Computed values

Task: estimate the MACE-MPA-0 (machine-learned potential) result for a substitutional bismuth impurity at the tellurium site (next to 3 Ag and 1 Te) in Ag2Te2S (#2) (1 in every 12 substituted) (remark: doubtful: it relaxed to a cell whose proportions differ from the given one's by over 8%).
Answer: energy of substitution 0.24 eV